Calculated properties

Calculations on Na3CaBiO5(1 5 1) (#12) (against: water) with r²SCAN+rVV10 yield a semilocal ionisation energy of 5.33 eV and a semilocal electron affinity of 3.37 eV.
Calculations on CsLi2NdAs2(0001) (#164) with r²SCAN+rVV10 (remark: 4f levels left out) yield a semilocal ionisation energy of 1.20 eV and a semilocal electron affinity of 0.24 eV.
Calculations on NiMo3F20(0 0 1) (#2) with r²SCAN+U+rVV10 (remark: about 0.7 eV less on a face of like energy) yield a semilocal ionisation energy of 9.76 eV and a semilocal electron affinity of 7.85 eV.
Calculations on titanium pyrophosphate(10-10) (#176) with r²SCAN (remark: the crystal distorts in a learned potential) yield a semilocal ionisation energy of 10.91 eV and a semilocal electron affinity of 7.39 eV.
With r²SCAN+rVV10, we obtain for GeAsS3F(0 0 1) (#12) (remark: about 2.7 eV less on a face of like energy) a semilocal ionisation energy of 7.82 eV and a semilocal electron affinity of 5.46 eV.
Calculations on PbZnF6(01-12) (#148) with r²SCAN+rVV10 yield a semilocal ionisation energy of 10.23 eV and a semilocal electron affinity of 7.70 eV.
With r²SCAN+rVV10, we obtain for the (010) surface of BeAu2O3(OH)F (Cmcm) a semilocal ionisation energy of 8.41 eV and a semilocal electron affinity of 6.63 eV.
Calculations on the (001) surface of LiCd5InS7 (Pm) (against: water) with r²SCAN+rVV10 (remark: from the mean of two unlike faces) yield a semilocal ionisation energy of 6.86 eV and a semilocal electron affinity of 5.25 eV.
With r²SCAN+rVV10, we obtain for GaOF(0 0 1) (#59) a semilocal ionisation energy of 8.33 eV and a semilocal electron affinity of 4.77 eV.
With r²SCAN+rVV10, we obtain for RbGaTe2(1 1 0) (#140) (remark: about 2.2 eV more on a face of like energy) a semilocal ionisation energy of 3.12 eV and a semilocal electron affinity of 2.03 eV.
Calculations on K2BaO2(0001) (#164) with r²SCAN+rVV10 yield a semilocal ionisation energy of 1.45 eV and a semilocal electron affinity of -1.31 eV.
Calculations on CsCd4Al5Te12(1 -4 3) (#1) with r²SCAN+rVV10 (remark: a learned potential puts a cut that couldn't be used 0.08 J/m² lower) yield a semilocal ionisation energy of 5.56 eV and a semilocal electron affinity of 3.21 eV.